Simulation summary

| crystal | system | functional | remark | result |
|---|---|---|---|---|
| bare Al(111) substrate | ordered monolayer of the alcohol C12H26O (R-OH → RO* + ½ H2, R = dodecyl), molecules packed at 4.84 per nm², 1 to a cell | rev-vdW-DF2 | not checked against measurements | φ (uncoated substrate) 4.32 eV |
| non-crystalline Ga-Zn oxide of metal composition Ga:Zn = 1:1 | O atom (neighbours Ga at 1.81 Å (which has 4 O), Zn at 1.92 Å (4 O), Ga at 1.95 Å (5 O)), pristine structure from quench run 4, 1 eV line broadening, absolute energy scale set by the measured peak of ZnO | r2SCAN with a full core hole | such values missed their lab check; a learned potential made the glass | energy of the 5th of 5 peaks in the oxygen K-edge X-ray absorption spectrum 546.8 eV |
| the reaction SiH3Cl* → SiH2Cl* + H* on Si-terminated CoSi2(111) precovered with 3.4 acac per nm² | 1.49 nm² cell, acac: acetylacetonate | harmonic transition-state theory on RPBE//rev-vdW-DF2 | the layer has a lower arrangement that the search missed; a lower path, on which other bonds change too, may exist; a lower path may have been missed; DFT didn't follow the whole path; the reactant is unbound in this method, so this means little | 200 °C forward rate constant, log10(k/s⁻¹) -9.6; 300 °C forward rate constant, log10(k/s⁻¹) -6.0; 400 °C forward rate constant, log10(k/s⁻¹) -3.5 |
| α-cristobalite SiO2(101) with 4.9 NH2 per nm² | etch step (*O)2SiF2 + H2O(g) → (*O)SiF2(OH) + *OH (H2O breaking the Si-O back bond; once the site has reacted with 1 HF), 1.63 nm² cell | r2SCAN+rVV10 | this method missed its lab check on barriers; the surface is metastable, as it has a lower form | Ea (from the adsorbed state) 1.29 eV; ΔE‡ measured from the separated reactants 0.79 eV; reverse barrier height 0.77 eV |